According to r2SCAN, tetragonal AlNi6Si (space group P4/mmm) has a highest magnetic moment on any atom of 0.26 μ_B, a net magnetization of 0.17 T, a magnitude of the spin polarisation P at the Fermi energy of 72 % and an energy of the lowest non-ferromagnetic order relative to the ferromagnetic state of 11 meV per magnetic atom.